First-principles data

DFT-LDA run on Sc-substituted AlN in the rocksalt structure (Sc cation-site fraction 27.1%), stress-free, Al35Sc13N48 SQS supercell, one configuration (remark: the same calculation in r2SCAN+rVV10 missed its lab check) finished: energy relative to the wurtzite phase = 39.8 meV per formula unit
r2SCAN meta-GGA run on planar-constrained hexagonal h-ZnO with 4.17% of the cations replaced by Ca, stress-free, Zn46Ca2O48 SQS supercell, one configuration (remark: not checked against measurements) finished: energy relative to the wurtzite phase = 111.6 meV per formula unit
r2SCAN+rVV10 run on NaCl-type GaN with 16.7% Mg and 16.7% Zr substitution on the cation sublattice, stress-free, Ga32Mg8Zr8N48 SQS supercell, one configuration (remark: this method missed its lab check) finished: energy relative to the wurtzite phase = 403.2 meV per formula unit
HSE06 on r2SCAN+rVV10 geometries run on sphalerite-type Ga0.75Sc0.25N with Gd occupying 4.17% of the cation sublattice, stress-free, Ga34Sc12Gd2N48 SQS supercell, one configuration (remark: not checked against measurements) finished: energy relative to the wurtzite phase = 68.5 meV per formula unit
DFT-LDA run on planar-constrained hexagonal h-Al0.75Sc0.25N with 12.5% of the cations replaced by Y, stress-free, Al30Sc12Y6N48 SQS supercell, one configuration (remark: not checked against measurements) finished: energy relative to the wurtzite phase = 71.3 meV per formula unit
HSE06 on r2SCAN+rVV10 geometries run on Zn-Zr co-doped h-BN-like GaN (16.7% Zn, 16.7% Zr of cation sites), constrained to be planar, stress-free, Ga32Zn8Zr8N48 SQS supercell, one configuration (remark: not checked against measurements) finished: energy relative to the wurtzite phase = 278.7 meV per formula unit
r2SCAN meta-GGA run on planar-constrained hexagonal h-ZnO with 41.7% of the cations replaced by Be, stress-free, Zn28Be20O48 SQS supercell, one configuration (remark: not checked against measurements) finished: energy relative to the wurtzite phase = 214.3 meV per formula unit
r2SCAN meta-GGA run on sphalerite-type Al0.75Sc0.25N with Gd occupying 8.33% of the cation sublattice, stress-free, Al32Sc12Gd4N48 SQS supercell, one configuration (remark: not checked against measurements) finished: energy relative to the wurtzite phase = 113.2 meV per formula unit
GGA-PBEsol run on rock salt AlN with Dy on 8.33% of the cation sites, stress-free, one quasi-random Al44Dy4N48 cell (remark: the same calculation in r2SCAN+rVV10 missed its lab check) finished: energy relative to the wurtzite phase = 252.9 meV per formula unit
r2SCAN+rVV10 run on Yb-substituted GaN in the rocksalt structure (Yb cation-site fraction 33.3%), stress-free, Ga32Yb16N48 SQS supercell, one configuration (remark: this method missed its lab check) finished: energy relative to the wurtzite phase = 398.2 meV per formula unit
r2SCAN+rVV10 run on B3 (zinc blende) GaN containing 6.25 at.% substitutional Zn (cation-site basis) and 2.08% compensating V_N (N-site basis), stress-free, Ga45Zn3N47 SQS supercell, one configuration (remark: not checked against measurements) finished: energy relative to the wurtzite phase = 1.4 meV per formula unit
DFT-LDA run on sphalerite-type Al0.83Sc0.17N with Gd occupying 16.7% of the cation sublattice, stress-free, Al32Sc8Gd8N48 SQS supercell, one configuration (remark: not checked against measurements) finished: energy relative to the wurtzite phase = 95.3 meV per formula unit